DFT results

Within PBEsol, PbSi3C2Ge2 (P3m1) (at 4 GPa) is found to have a theoretical band gap Eg of 0.00 eV.
AlBAs2 (R3m) was studied in LDA, where its mean atomic volume equals 17.8 Å^3/atom.
MnCd3SeTe3 (Amm2) (external pressure of 4 GPa) was studied in PBEsol, where its lattice parameter a equals 4.389 angstrom, its b-axis length equals 8.689 angstrom, its unit-cell parameter c equals 12.26 angstrom, its ρ_calc equals 6.069 g cm⁻³, its mean distance to the closest neighbouring atom equals 2.616 angstrom and its average distance from the Cd site to its 4 nearest neighbors equals 2.711 angstrom.
WGeSi (I4mm) (under biaxial strain of -2% in the (001) plane) was studied in PBE, where its DOS near EF (about ±0.2 eV) equals 0.184 states/eV per atom and its Fermi-surface average of vF equals 5.101 10⁵ m/s.
Experiment gives Sn (I41/amd) a highest zone-centre phonon of 126.6 cm⁻¹ (β-Sn, Γ5 mode, zero-pressure value of fit to pressure data, Raman spectroscopy). white tin (Sn) was studied in MACE-MPA-0 (machine-learned potential) (remark: without LO-TO splitting), where its highest Γ-point phonon frequency equals 109 cm^-1.
A sheet of Ge2P2Te (strained +2.4% along both in-plane axes) was studied in r2SCAN+D3(BJ), where its DOS near EF (about ±0.2 eV) equals 0.387 states/eV per atom, its strain energy per atom equals 13.70 meV/atom and its average in-plane stress (tensile positive) equals 3.889 N/m.
GeHf2O6 (C222) (-1% biaxial strain in the (100) plane) was studied in PBE (remark: doubtful), where its shortest Ge nearest-neighbour distance equals 1.765 angstrom and its maximum distance from Ge to its first-shell neighbors equals 1.765 angstrom.
Within PBE, α-SnO is found to have a DOS near EF (about ±0.2 eV) of 0.038 states/eV per atom.
ordered Sc0.5Al0.5N (P3m1) (keeping the InAlN2 lattice) was studied in PBEsol, where its mean distance to the closest neighbouring atom equals 1.974 angstrom and its average distance from the Sc site to its 4 nearest neighbors equals 2.088 angstrom.
CuGaSeTe (I212121) (+2% biaxial strain in the (001) plane) was studied in PET-MAD-S 1.6 (machine-learned potential), where its wavenumber of the lowest-lying optical phonon at the Brillouin zone centre (negative if imaginary) equals 57.14 cm^-1.
LaRhGe3 (I4mm) (keeping the LaRhSi3 lattice) was studied in rev-vdW-DF2, where its DOS near EF (about ±0.2 eV) equals 0.306 states/eV per atom.
Mg4Ga2O7 (P63/mmc) (external pressure of 16 GPa) was studied in PBE, where its CBM effective mass equals 0.33 m_e.